Calculated properties

compound, system, functional, remark, result
reaction MoO2(acac)2* + O* → MoO2(CH3C(O)CHC(CH2)O)(acac)* + OH* on Mo(321), acac: acetylacetonate, harmonic transition-state theory on optB88-vdW//rev-vdW-DF2, "the same calculation in rev-vdW-DF2 missed its lab check on barriers; the barrier may be far too high, as the path may not begin at the reactant's lowest pose", "base-10 logarithm of the per-site forward rate constant in s⁻¹ at 200 °C and unit coverages -4.9; base-10 logarithm of the per-site forward rate constant in s⁻¹ at 300 °C and unit coverages -1.8; base-10 logarithm of the per-site forward rate constant in s⁻¹ at 400 °C and unit coverages 0.4; lg(k_rev/s⁻¹) at 300 °C, site-normalised, unit coverages -8.5"
the reaction CH3CH2CH2* → CH3CH2CH* + H* on Ru(10-15), -, harmonic transition-state theory on r²SCAN+rVV10//rev-vdW-DF2, the same calculation in rev-vdW-DF2 missed its lab check on barriers, "log10 of the rate constant of the forward reaction in s⁻¹ at 200 °C 8.1; log10 of the rate constant of the forward reaction in s⁻¹ at 300 °C 9.0; log10 of the rate constant of the forward reaction in s⁻¹ at 400 °C 9.7; lg(k_rev/s⁻¹) at 300 °C, site-normalised, unit coverages 6.3"